{"formula": "CaYCuSi", "sg": "F-43m", "xc": "PBEsol", "incompressibility [GPa]": 67}
{"formula": "cubic calcium gold antimonide Ca₂AuSb", "sg": "No. 225", "xc": "PBEsol", "incompressibility [GPa]": 51}
{"formula": "orthorhombic GaN (gallium mononitride)", "sg": "No. 36", "xc": "PBEsol", "incompressibility [GPa]": 188, "experiment": "GaN (4-coordinated): bulk modulus 189 GPa"}
{"formula": "Ge3Si7", "sg": "I-4m2", "xc": "MACE-MPA-0 (machine-learned potential)", "incompressibility [GPa]": 82}
{"formula": "CaMgSn2O6", "sg": "Imm2", "xc": "MACE-MPA-0+D3(BJ) (machine-learned potential)", "incompressibility [GPa]": 165}
{"formula": "Cs2LiCdF6", "sg": "I4/mmm", "xc": "r2SCAN", "incompressibility [GPa]": 41}
{"formula": "orthorhombic HgCs₂IBr₃", "sg": "No. 71", "xc": "PBEsol", "incompressibility [GPa]": 15}
{"formula": "hexagonal magnesium copper phosphide MgCuP", "sg": "No. 186", "xc": "SevenNet-l3i5 (machine-learned potential)", "incompressibility [GPa]": 89}
{"formula": "trigonal magnesium cerium cobalt phosphide MgCeCo₂P₂", "sg": "No. 164", "xc": "r2SCAN", "incompressibility [GPa]": 136}
{"formula": "tetragonal calcium chromium manganese phosphide CaCrMnP₂", "sg": "No. 119", "xc": "r2SCAN", "remark": "doubtful: it relaxed to a cell whose proportions differ from the given one's by over 8%", "incompressibility [GPa]": 67}
{"formula": "tetragonal intermetallic TiPtRhZn", "sg": "No. 119", "xc": "MACE-MPA-0 (machine-learned potential)", "incompressibility [GPa]": 195}
{"formula": "tetragonal tantalum ruthenium silicide TaRu₅Si₄", "sg": "No. 123", "xc": "PBEsol", "incompressibility [GPa]": 277}